Relaxed structures from a DFT study of V on W's site at the 1/2⟨111⟩ 71° mixed dislocation in W (Im-3m)

They can include metastable forms and reference structures, such as a clean host or a free molecule. Learned potentials proposed many of the starting structures, and made any amorphous part.

The defect in the dipole's cell (VW608), relaxed in PBEsol with the first 417 atoms held:
609
Lattice="37.532 0 -0.4553 1.2473 31.2353 0.4388 0 0 8.1959" pbc="T T T"
W 36.922 8.81 -0.157
W 33.022 10.916 -0.154
W 36.726 13.341 -0.213
W 25.342 1.913 -0.13
W 33.29 2.059 -0.055
W 29.279 4.149 -0.1
W 21.42 4.219 -0.142
W 37.208 4.397 -0.07
W 25.363 6.362 -0.116
W 33.159 6.452 -0.11
W 17.566 6.561 -0.118
W 29.231 8.595 -0.12
W 21.526 8.669 -0.101
W 25.385 10.83 -0.106
W 17.797 11.057 -0.054
W 37.399 0.061 0.01
W 13.908 8.953 -0.039
W 6.756 9.249 0.12
W 10.371 11.446 0.058
W 6.653 13.708 0.131
W 2.994 11.273 0.212
W 3.523 6.744 0.343
W 3.838 2.419 0.469
W 7.911 0.322 0.568
W 7.907 4.784 0.565
W 15.943 0.062 0.672
W 20.04 2.066 0.737
W 11.978 2.424 0.666
W 35.546 11.012 0.735
W 27.98 1.911 0.811
W 24.043 4.155 0.781
W 31.907 4.207 0.823
W 16.131 4.413 0.751
W 27.957 6.356 0.797
W 20.171 6.474 0.792
W 35.771 6.537 0.798
W 12.288 6.76 0.789
W 24.091 8.611 0.802
W 31.803 8.641 0.783
W 16.423 8.842 0.838
W 27.934 10.818 0.79
W 20.313 10.959 0.836
W 35.968 2.169 0.872
W 12.826 11.303 0.92
W 16.62 13.393 0.892
W 9.076 9.259 1.008
W 9.16 13.718 0.997
W 12.926 15.843 0.955
W 9.161 18.182 1.005
W 5.337 20.39 1.029
W 12.977 20.359 0.983
W 1.452 22.523 1.033
W 9.16 22.655 1.008
W 13.052 24.835 1.013
W 5.264 24.85 1.003
W 1.271 26.945 0.972
W 9.16 27.111 1.008
W 5.193 29.272 0.968
W 13.122 29.267 1.047
W 5.451 11.428 1.072
W 1.678 13.475 1.123
W 5.385 15.907 1.051
W 1.591 18.018 1.079
W 1.912 8.925 1.174
W 2.36 4.516 1.311
W 6.277 6.861 1.318
W 33.258 31.059 1.315
W 2.561 0.18 1.399
W 6.558 2.53 1.437
W 37.383 29.07 1.386
W 10.575 0.283 1.526
W 37.806 20.226 1.523
W 37.581 24.701 1.46
W 14.682 2.297 1.61
W 10.719 4.663 1.593
W 34.229 13.221 1.635
W 37.92 15.684 1.569
W 22.698 1.971 1.667
W 30.627 1.967 1.747
W 26.66 4.128 1.707
W 18.784 4.309 1.671
W 34.549 4.293 1.742
W 22.768 6.404 1.702
W 30.556 6.389 1.712
W 14.949 6.658 1.708
W 26.66 8.584 1.707
W 18.968 8.748 1.732
W 34.368 8.715 1.682
W 30.483 10.849 1.685
W 22.843 10.88 1.731
W 11.452 9.096 1.848
W 15.3 11.17 1.795
W 19.111 13.28 1.779
W 15.421 15.735 1.838
W 7.911 11.514 1.931
W 11.654 13.638 1.864
W 7.902 15.95 1.929
W 11.69 18.141 1.892
W 15.507 20.279 1.878
W 7.886 20.421 1.924
W 4.017 22.598 1.932
W 11.729 22.629 1.912
W 15.649 24.765 1.923
W 7.863 24.883 1.917
W 3.912 27.032 1.891
W 11.777 27.084 1.933
W 7.839 29.327 1.903
W 4.376 9.074 2.019
W 4.16 13.613 1.998
W 4.102 18.114 1.963
W 15.78 29.173 1.978
W 19.877 31.177 2.043
W 0.517 11.131 2.072
W 0.861 6.637 2.158
W 35.952 31.177 2.249
W 5.245 0.282 2.342
W 1.129 2.289 2.257
W 5.096 4.655 2.27
W 9.261 2.533 2.429
W 13.256 0.18 2.469
W 17.369 2.176 2.541
W 9.531 6.867 2.54
W 36.726 13.341 2.519
W 25.342 1.913 2.602
W 29.279 4.149 2.632
W 21.42 4.219 2.59
W 13.451 4.529 2.555
W 25.363 6.362 2.616
W 33.159 6.452 2.622
W 17.566 6.561 2.614
W 29.231 8.595 2.612
W 21.526 8.669 2.631
W 36.922 8.81 2.575
W 25.385 10.83 2.626
W 33.022 10.916 2.578
W 37.399 0.061 2.742
W 33.29 2.059 2.677
W 37.208 4.397 2.662
W 13.908 8.953 2.693
W 17.797 11.057 2.678
W 14.137 13.515 2.74
W 10.371 11.446 2.79
W 10.42 15.925 2.807
W 14.206 18.062 2.78
W 6.628 18.173 2.849
W 10.435 20.409 2.82
W 6.588 22.644 2.835
W 14.294 22.57 2.815
W 2.66 24.786 2.824
W 10.456 24.877 2.831
W 6.541 27.09 2.815
W 2.529 29.18 2.769
W 10.478 29.326 2.844
W 6.756 9.249 2.852
W 2.994 11.273 2.944
W 6.653 13.708 2.863
W 2.88 15.809 2.904
W 2.798 20.323 2.869
W 14.401 27.02 2.856
W 18.451 29.062 2.905
W 3.523 6.744 3.075
W 3.838 2.419 3.201
W 7.911 0.322 3.3
W 7.907 4.784 3.297
W 15.943 0.062 3.404
W 11.978 2.424 3.398
W 27.98 1.911 3.543
W 20.04 2.066 3.469
W 24.043 4.155 3.513
W 16.131 4.413 3.483
W 27.957 6.356 3.529
W 20.171 6.474 3.524
W 35.771 6.537 3.53
W 12.288 6.76 3.521
W 24.091 8.611 3.534
W 31.803 8.641 3.515
W 27.934 10.818 3.522
W 35.546 11.012 3.467
W 35.968 2.169 3.604
W 31.907 4.207 3.555
W 16.423 8.842 3.57
W 20.313 10.959 3.568
W 16.62 13.393 3.624
W 9.076 9.259 3.741
W 12.826 11.303 3.652
W 9.16 13.718 3.729
W 12.926 15.843 3.687
W 9.161 18.182 3.737
W 12.977 20.359 3.715
W 9.16 22.655 3.74
W 13.052 24.835 3.745
W 5.264 24.85 3.735
W 1.271 26.945 3.704
W 9.16 27.111 3.74
W 5.193 29.272 3.7
W 5.451 11.428 3.804
W 5.385 15.907 3.783
W 1.591 18.018 3.811
W 5.337 20.39 3.761
W 1.452 22.523 3.765
W 13.122 29.267 3.779
W 1.912 8.925 3.906
W 1.678 13.475 3.855
W 2.36 4.516 4.043
W 6.277 6.861 4.05
W 33.258 31.059 4.047
W 2.561 0.18 4.131
W 37.383 29.07 4.118
W 6.558 2.53 4.169
W 37.581 24.701 4.192
W 10.576 0.283 4.258
W 14.682 2.297 4.342
W 10.719 4.663 4.325
W 37.92 15.684 4.301
W 37.806 20.226 4.255
W 22.698 1.971 4.399
W 26.66 4.128 4.439
W 18.784 4.309 4.403
W 22.768 6.404 4.434
W 30.556 6.389 4.444
W 14.949 6.658 4.44
W 26.66 8.584 4.439
W 34.368 8.715 4.414
W 30.483 10.849 4.417
W 34.229 13.221 4.367
W 30.627 1.967 4.479
W 34.549 4.293 4.474
W 18.968 8.748 4.464
W 22.843 10.88 4.463
W 15.3 11.17 4.526
W 19.111 13.28 4.511
W 11.452 9.096 4.58
W 11.655 13.638 4.596
W 15.421 15.735 4.57
W 11.69 18.141 4.624
W 15.507 20.279 4.61
W 11.729 22.629 4.644
W 7.863 24.883 4.649
W 3.912 27.032 4.623
W 7.839 29.327 4.635
W 7.911 11.514 4.663
W 4.16 13.613 4.73
W 7.902 15.95 4.661
W 4.102 18.114 4.695
W 7.886 20.421 4.656
W 4.017 22.598 4.664
W 15.649 24.765 4.655
W 11.777 27.084 4.665
W 15.78 29.173 4.71
W 4.376 9.074 4.751
W 0.517 11.131 4.804
W 19.877 31.177 4.775
W 0.861 6.637 4.89
W 1.129 2.289 4.989
W 5.096 4.655 5.002
W 35.952 31.177 4.981
W 5.245 0.282 5.074
W 13.256 0.18 5.201
W 9.261 2.533 5.161
W 25.342 1.913 5.334
W 17.369 2.176 5.273
W 21.42 4.219 5.322
W 13.451 4.529 5.287
W 25.363 6.362 5.348
W 17.566 6.561 5.346
W 9.53 6.866 5.272
W 29.231 8.595 5.344
W 36.922 8.81 5.307
W 33.022 10.916 5.31
W 36.726 13.341 5.251
W 33.29 2.059 5.409
W 29.279 4.149 5.364
W 37.207 4.397 5.394
W 33.159 6.452 5.354
W 21.526 8.669 5.363
W 13.908 8.953 5.425
W 25.385 10.83 5.358
W 17.797 11.057 5.41
W 37.399 0.061 5.474
W 10.371 11.446 5.522
W 14.137 13.515 5.472
W 10.42 15.925 5.539
W 14.206 18.062 5.511
W 14.294 22.57 5.547
W 6.541 27.09 5.547
W 2.529 29.18 5.501
W 6.756 9.249 5.584
W 6.653 13.708 5.595
W 2.88 15.809 5.636
W 6.628 18.173 5.581
W 2.798 20.323 5.601
W 10.435 20.409 5.552
W 6.588 22.644 5.567
W 2.66 24.786 5.556
W 10.456 24.877 5.563
W 14.401 27.02 5.588
W 18.451 29.062 5.637
W 10.478 29.326 5.576
W 2.994 11.273 5.676
W 3.523 6.744 5.807
W 3.838 2.419 5.933
W 7.911 0.322 6.032
W 7.907 4.784 6.029
W 15.943 0.062 6.136
W 11.978 2.424 6.13
W 20.04 2.066 6.201
W 24.043 4.155 6.245
W 16.131 4.413 6.215
W 31.803 8.641 6.246
W 35.546 11.012 6.199
W 27.98 1.911 6.275
W 35.968 2.169 6.336
W 31.907 4.207 6.287
W 27.957 6.356 6.261
W 20.171 6.474 6.256
W 35.771 6.537 6.262
W 12.288 6.76 6.253
W 24.091 8.611 6.266
W 16.423 8.842 6.302
W 27.934 10.818 6.254
W 20.313 10.959 6.3
W 12.826 11.303 6.384
W 16.62 13.393 6.356
W 12.926 15.843 6.419
W 12.977 20.359 6.447
W 1.271 26.945 6.436
W 5.193 29.272 6.432
W 9.076 9.26 6.472
W 5.451 11.428 6.536
W 9.16 13.718 6.46
W 5.385 15.907 6.515
W 1.591 18.018 6.543
W 9.161 18.182 6.469
W 5.337 20.39 6.493
W 1.452 22.523 6.497
W 9.16 22.655 6.472
W 13.052 24.835 6.477
W 5.264 24.85 6.467
W 9.16 27.111 6.472
W 13.122 29.267 6.511
W 1.912 8.925 6.638
W 1.678 13.475 6.587
W 2.36 4.516 6.775
W 6.277 6.861 6.782
W 33.258 31.059 6.779
W 2.561 0.18 6.863
W 6.558 2.53 6.901
W 37.581 24.701 6.924
W 37.383 29.07 6.85
W 10.575 0.283 6.99
W 37.92 15.684 7.033
W 37.806 20.226 6.987
W 22.698 1.971 7.132
W 14.682 2.297 7.074
W 18.784 4.309 7.135
W 10.719 4.663 7.057
W 34.368 8.715 7.146
W 30.483 10.849 7.149
W 34.229 13.221 7.099
W 30.627 1.967 7.211
W 26.66 4.128 7.171
W 34.549 4.293 7.206
W 22.768 6.404 7.166
W 30.556 6.389 7.176
W 14.949 6.658 7.172
W 26.66 8.584 7.171
W 18.968 8.748 7.196
W 22.843 10.88 7.195
W 19.111 13.28 7.243
W 11.452 9.096 7.312
W 15.3 11.17 7.259
W 11.654 13.638 7.328
W 15.421 15.735 7.302
W 15.507 20.279 7.342
W 7.911 11.514 7.395
W 7.902 15.95 7.393
W 4.102 18.114 7.427
W 11.69 18.141 7.356
W 7.886 20.421 7.388
W 4.017 22.598 7.396
W 11.729 22.629 7.376
W 15.649 24.765 7.387
W 7.863 24.883 7.381
W 3.912 27.032 7.355
W 11.777 27.084 7.397
W 15.78 29.173 7.442
W 7.839 29.327 7.367
W 4.376 9.074 7.483
W 0.517 11.131 7.536
W 4.16 13.613 7.462
W 19.877 31.177 7.507
W 0.861 6.637 7.622
W 1.129 2.289 7.721
W 5.096 4.655 7.734
W 35.952 31.177 7.713
W 5.245 0.282 7.806
W 13.256 0.18 7.933
W 9.261 2.532 7.893
W 17.369 2.176 8.005
W 13.451 4.529 8.019
W 9.531 6.866 8.004
W 14.137 13.515 8.204
W 14.206 18.062 8.244
W 2.529 29.18 8.234
W 10.42 15.925 8.271
W 6.628 18.173 8.313
W 2.798 20.323 8.333
W 10.435 20.409 8.284
W 6.588 22.644 8.299
W 14.294 22.57 8.279
W 2.66 24.786 8.288
W 10.456 24.877 8.295
W 14.401 27.02 8.32
W 6.541 27.09 8.279
W 10.478 29.326 8.308
W 2.88 15.809 8.368
W 18.451 29.062 8.369
W 29.192 13.067 -0.135
W 21.613 13.177 -0.065
W 26.302 24.313 0.143
W 22.377 26.706 0.159
W 22.566 31.056 0.245
W 26.561 28.699 0.284
W 30.724 26.584 0.444
W 30.574 30.956 0.372
W 34.691 28.95 0.456
W 35.298 20.111 0.641
W 34.957 24.601 0.555
W 35.431 15.556 0.689
W 31.657 17.632 0.715
W 31.403 22.174 0.681
W 24.13 13.098 0.822
W 31.718 13.126 0.75
W 27.918 15.29 0.785
W 24.169 17.605 0.849
W 27.902 19.729 0.78
W 20.4 15.505 0.876
W 16.71 17.96 0.935
W 20.524 20.071 0.92
W 24.381 22.138 0.866
W 16.855 22.491 0.982
W 20.878 24.58 1.007
W 17.038 26.929 1.043
W 25.116 26.556 1.115
W 21.141 28.94 1.104
W 25.246 30.953 1.188
W 29.261 28.707 1.278
W 29.538 24.379 1.398
W 33.459 26.722 1.402
W 33.893 22.316 1.534
W 34.139 17.767 1.59
W 30.359 19.82 1.637
W 26.659 13.057 1.709
W 30.435 15.335 1.663
W 26.661 17.521 1.718
W 26.741 21.968 1.691
W 22.894 15.396 1.758
W 19.202 17.848 1.823
W 22.996 19.936 1.797
W 19.403 22.397 1.878
W 23.538 24.473 1.926
W 19.693 26.825 1.964
W 23.848 28.807 2.047
W 27.912 26.451 2.147
W 27.908 30.915 2.146
W 31.981 28.82 2.245
W 36.144 26.841 2.329
W 36.425 22.428 2.414
W 32.295 24.494 2.37
W 32.939 15.433 2.541
W 36.625 17.899 2.471
W 32.818 19.972 2.499
W 29.192 13.067 2.597
W 25.4 15.314 2.639
W 29.166 17.533 2.583
W 29.049 21.996 2.594
W 21.614 13.177 2.667
W 17.911 15.62 2.723
W 21.685 17.725 2.706
W 25.447 19.789 2.658
W 18.026 20.184 2.77
W 21.919 22.286 2.759
W 18.257 24.677 2.832
W 26.3 24.358 2.903
W 22.377 26.705 2.891
W 26.56 28.703 3.017
W 22.567 31.056 2.976
W 30.574 30.956 3.104
W 30.724 26.583 3.175
W 34.691 28.95 3.188
W 34.958 24.601 3.286
W 35.431 15.555 3.421
W 31.657 17.632 3.447
W 35.299 20.11 3.372
W 31.431 22.17 3.422
W 31.718 13.126 3.482
W 27.918 15.29 3.518
W 27.906 19.727 3.517
W 24.13 13.098 3.554
W 20.4 15.505 3.608
W 24.166 17.599 3.581
W 24.375 22.141 3.603
W 16.71 17.961 3.667
W 20.525 20.072 3.654
W 16.856 22.491 3.715
W 20.878 24.579 3.741
W 17.038 26.929 3.775
W 21.141 28.94 3.836
W 25.112 26.564 3.852
W 25.246 30.954 3.92
W 29.261 28.707 4.01
W 29.54 24.379 4.13
W 33.459 26.722 4.134
W 34.139 17.767 4.322
W 33.901 22.315 4.268
W 26.659 13.057 4.441
W 30.435 15.335 4.395
W 26.659 17.521 4.45
W 30.362 19.818 4.372
W 22.894 15.396 4.491
W 22.999 19.938 4.531
W 26.739 21.967 4.453
W 19.202 17.848 4.555
W 19.407 22.397 4.611
W 23.542 24.475 4.659
W 19.693 26.825 4.695
W 23.847 28.809 4.779
W 27.914 26.452 4.882
W 27.909 30.915 4.878
W 31.981 28.82 4.977
W 36.427 22.428 5.147
W 32.297 24.495 5.103
W 36.144 26.841 5.061
W 36.625 17.899 5.204
W 32.819 19.97 5.233
W 29.192 13.067 5.329
W 32.939 15.433 5.273
W 29.162 17.538 5.316
W 29.043 21.999 5.334
W 21.614 13.178 5.399
W 25.4 15.314 5.372
W 21.685 17.726 5.439
W 25.449 19.792 5.394
W 17.911 15.621 5.455
W 18.027 20.184 5.502
W 21.942 22.289 5.496
W 26.311 24.339 5.642
W 18.258 24.677 5.564
W 22.377 26.706 5.624
W 26.561 28.702 5.749
W 22.566 31.056 5.709
W 30.574 30.956 5.836
W 30.726 26.584 5.908
W 34.691 28.95 5.92
W 34.958 24.601 6.019
W 35.299 20.11 6.105
W 31.718 13.126 6.214
W 27.918 15.29 6.249
W 35.431 15.556 6.153
W 31.656 17.633 6.18
W 31.429 22.171 6.154
W 24.13 13.098 6.286
W 20.4 15.505 6.34
W 24.166 17.6 6.314
W 27.898 19.741 6.254
W 16.71 17.961 6.399
W 20.527 20.073 6.385
W 24.43 22.152 6.356
W 16.855 22.491 6.446
W 20.88 24.578 6.471
W 17.038 26.929 6.507
W 25.114 26.563 6.582
W 21.141 28.94 6.568
W 29.26 28.706 6.742
W 25.246 30.954 6.652
W 29.544 24.38 6.863
W 33.46 26.722 6.867
W 33.898 22.315 7.001
W 30.434 15.335 7.126
W 34.138 17.768 7.054
W 30.357 19.822 7.105
W 26.659 13.057 7.173
W 22.895 15.397 7.223
W 26.66 17.522 7.182
V 26.738 21.926 7.171
W 19.202 17.848 7.286
W 23.002 19.941 7.26
W 19.405 22.398 7.341
W 23.546 24.474 7.39
W 19.693 26.825 7.427
W 23.848 28.807 7.513
W 27.913 26.447 7.612
W 27.908 30.915 7.61
W 31.981 28.82 7.709
W 32.294 24.493 7.836
W 36.144 26.841 7.793
W 36.625 17.899 7.936
W 36.427 22.428 7.879
W 32.939 15.433 8.005
W 29.165 17.534 8.046
W 32.815 19.974 7.964
W 28.992 22.01 8.037
W 25.4 15.315 8.104
W 25.454 19.801 8.116
W 17.911 15.621 8.187
W 21.686 17.726 8.17
W 18.026 20.184 8.233
W 21.923 22.287 8.221
W 18.258 24.677 8.296
